Compound & Case & Theory & Remark & C_Q(¹⁷O) [MHz] \\
\hline
low-density a-InGaZnO4 (ρ = 5.53 g/cm³) & O atom (bonded to 1 In and 3 Zn at 1.93 to 2.11 Å), pristine, quenched model 4 & HSE06 on r2SCAN geometries & such values missed their lab check; a learned potential made the glass & 2.10 \\